Task: estimate the r2SCAN result for the (0001) surface of Ni3Sn (space group P63/mmc) (ending in Ni3Sn over Ni3Sn).
Answer: mean tensile surface stress (τ_11 + τ_22)/2 3.5 N/m